At the r²SCAN with HSE06 band edges level, Bi on Sn's site in Zn2SnO4 [P4122] (remark: this method missed its lab check on levels) shows a zero phonon line (hole capture at charge 0) of 2.28 eV, a relaxation energy (hole capture at charge 0) of 0.93 eV, a mean phonon energy (hole capture at charge 0) of 58 meV, a lower bound on the Huang Rhys factor (hole capture at charge 0) of 16.0, a classical barrier to nonradiative capture (hole capture at charge 0) of 0.49 eV and an emission width at 300 K (hole capture at charge 0) of 0.61 eV.